Calculated properties

HSE predicts that silicon incorporated on the phosphorus sublattice in magnesium copper phosphide MgCuP (No. 129) (x_Si = 6.25%) has a calculated maximum gap around the Fermi energy of 0.465 eV and a calculated energy of the lowest unoccupied state relative to the highest occupied state of 0.000 eV.
GGA-PBEsol gives a neutral gallium antisite on the aluminum site (9-fold site) in Ca-Ga-Al compound Ca2GaAl2 (No. 12) (30 atoms/cell) a density of electronic states g(E) within roughly 0.4 eV on either side of the Fermi level of 0.475 states/eV per atom.
GGA-PBEsol gives O substituting for F in α-AlF3 (R-3c) (1 in 24) a net spin magnetisation per cell of 1 μB and a maximum local spin moment of 0.709 μB.
r²SCAN predicts that a neutral palladium self-interstitial in lanthanum palladium copper germanide La2PdCuGe2 (No. 187) (24-atom simulation cell, with respect to the elemental phases) has a formation energy E_f of 0.64 eV.